Calculated properties

Calculations on an In atom (bonded to 5 O at 2.04 to 2.27 Å) in a-InGaZnO4 (cooling rate 3 K/ps) (no defects, quench #1) with HSE06 on r2SCAN geometries (remark: such values missed their lab check, which had only other elements; a learned potential made the glass) yield a ¹¹⁵In NMR quadrupolar coupling parameter C_Q of 200 MHz.